DFT results

* Zr$_{3}$Zn$_{3}$N (Fd-3m): WC density of states within about 0.4 eV of the Fermi level 0.658 states/eV per atom
* Ga$_{4}$N$_{3}$P (I-42m), neutral phosphorus antisite on the nitrogen site (PN) (site 2 of 2), 32-atom host supercell, chemical potentials taken from the elemental phases: LAK (remark: doubtful: it includes the strain energy of another functional's geometry) formation energy 2.24 eV
* GeSi$_{6}$C (R3m), gallium on the germanium site (GaGe), 1-in-4 replacement: optPBE-vdW density of states within about 0.4 eV of the Fermi level 0.128 states/eV per atom
* Sc$_{4}$CBi$_{2}$ (I4/mmm): DFT (PBEsol) (remark: doubtful: it relaxed to a cell whose proportions differ from the given one's by over 8%) density of states within about 0.4 eV of the Fermi level 0.732 states/eV per atom
* Sc4Ta3NbO16 (C2): DFT (PBEsol) electron effective mass 1.83 m_e
* Ba$_{3}$MnSn$_{2}$O$_{9}$ (P-3m1), neutral manganese antisite on the tin site (MnSn), calculated in a cell of 30 atoms: r2SCAN+rVV10 net spin moment of the cell 9 μB, largest spin moment on one atom 2.680 μB
* LaCoZn (P-62m), (10-10)-oriented surface, slab thickness = 12.1 Å: r2SCAN+rVV10 surface energy 1.33 J/m2
* Fe$_{2}$Ni$_{3}$Pt$_{4}$ (Fmm2): MS-B86bl density of states within about 0.4 eV of the Fermi level 0.726 states/eV per atom, spin polarisation near the Fermi level -38.99 %, largest spin moment on one atom 3.177 μB
* GeSi4C2 (Cm), neutral H interstitial, 42-atom cell, from the pure elements: OFR2 (remark: doubtful: it includes the strain energy of another functional's geometry) formation energy 0.46 eV
* ZnS (P3m1), arsenic on the sulfur site (AsS) (site 7 of 8), 1-in-24 replacement: r2SCAN meta-GGA lattice constant a 3.806 Å, lattice constant c 25.08 Å, mean distance from the doped site to its 4 nearest neighbours 2.392 Å, change in volume per atom 0.650 %
* In$_{2}$HfCl$_{2}$Br$_{4}$ (C2/m), (001)-oriented surface, slab thickness = 6.0 Å: HSE06 hybrid DFT ionization potential 7.02 eV
* ZrTaNi4Si4 (Cmmm): r2SCAN meta-GGA density of states within about 0.4 eV of the Fermi level 0.546 states/eV per atom, energy of mixing from TaNi2Si2 and ZrNi2Si2 in the I4/mmm structure 8.215 meV/atom
* Be$_{2}$Hf (P6/mmm): DFT (PBEsol) formation energy -0.16 eV/atom
* AgCuHgSiS$_{4}$ (I-4): DFT (PBEsol) volume 20.1 Å³/atom
* Cd$_{2}$HgZnTe$_{4}$ (Pmm2): r2SCAN meta-GGA lattice constant a 4.549 Å, lattice constant b 9.110 Å, lattice constant c 6.467 Å
* CdGePAs (Cc): HSE06 hybrid DFT calculated band gap 1.02 eV
* Mg$_{3}$Zn$_{4}$S$_{5}$Se$_{2}$ (R3m), neutral native magnesium interstitial (Mg$_{\mathrm{i}}$), 42-atom host supercell, chemical potentials taken from the elemental phases: r2SCAN+SOC (remark: doubtful: it includes the strain energy of another functional's geometry) formation energy 1.79 eV
* Sc$_{4}$SeS$_{2}$ (R-3m), neutral scandium monovacancy (VSc) (3-fold site), calculated in a cell of 28 atoms: DFT (PBEsol) density of states within about 0.4 eV of the Fermi level 0.649 states/eV per atom
* BaSrAgB$_{2}$S$_{6}$ (Cm): DFT (PBEsol) reflectance at 589 nm 14.30 %, refractive index at 589 nm 2.184, extinction coefficient at 589 nm 0.235, refractive index at 193 nm 2.154, extinction coefficient at 193 nm 1.626
* Cu2SiS3 (Cmc21), (110) surface, 10.9 Å film: EV93 electron affinity 3.34 eV
* BeZn3Se4 (I-42m), (100) surface, 5.5 Å film: DFT (PBEsol) surface energy 1.12 J/m2
* Zn3CdHg6S2Te8 (Cm): PET-OMat-S (machine-learned potential) (remark: doubtful: the cell and its end members may not have kept one structure) energy of mixing from Cd2Hg3STe4 and Zn2Hg3STe4 in the R3m structure -11.68 meV/atom
* HfZr$_{2}$TiN$_{4}$ (P3m1), (11-20)-oriented surface, slab thickness = 4.6 Å: r2SCAN meta-GGA mean distance to the nearest neighbour 2.061 Å, distance between the film's outermost nuclei 3.045 Å, shortest distance between two atoms 1.924 Å
* ZrMn$_{2}$B$_{2}$ (I4/mmm), (100)-oriented surface, slab thickness = 8.4 Å: HISS magnetic moment 1.40 μB/atom
* HfPdNiAl (P63mc): PET-OMat-S (machine-learned potential) elastic constant C44 50.82 GPa, Poisson's ratio (Hill average) 0.333, longitudinal speed of sound in a polycrystal 4.768 km/s, transverse speed of sound in a polycrystal 2.387 km/s, elastic Debye temperature 317.8 K
* SrCaTi$_{2}$O$_{6}$ (I-42m), (100)-oriented surface, slab thickness = 8.1 Å: LDA+U (remark: doubtful: it includes the strain energy of another functional's geometry) surface energy 1.45 J/m2
* ScGaAl, (001) thin film, approximately 8 Å thick, indexed in the ordered unit cell, with In on the outermost Ga sites: DFT-LDA density of states within about 0.2 eV of the Fermi level 0.639 states/eV per atom
* Au$_{2}$Zn$_{2}$In (P4/mbm): PET-OMat-S (machine-learned potential) volume 18.6 Å³/atom
* WCr$_{2}$, (001) thin film, thickness ≈ 13 Å, Mo substituted for the outermost Cr: DFT-LDA work function 4.40 eV
* CaP (P-62m), Sn substituting for P (site 1 of 2), 1 in 18: mBEEF (remark: doubtful) net spin moment of the cell 0.500 μB, largest spin moment on one atom 0.123 μB
* HfZr$_{3}$Pd$_{2}$ (P4mm): HSE06 hybrid DFT (remark: doubtful: it includes the strain energy of another functional's geometry) formation energy -0.57 eV/atom
* Ta$_{5}$MoSi$_{8}$ (Amm2): rMS-RPBEl (remark: doubtful: it includes the strain energy of another functional's geometry) formation energy -0.34 eV/atom